Crystal	Case	Method	Remark	net number of Ir atoms deposited per unit area per cycle at 200 °C [atoms/nm²]
thermal ALD of Ir on Ir(111) using IrH(PF3)4 and N2O	doses: 10 Pa for 2 s then 100 Pa for 10 s, with 5 s purges	a mean-field microkinetic model on rev-vdW-DF2 (worse than guessing on published processes)	this model missed its lab check; self-limited growth; not yet steady	2.1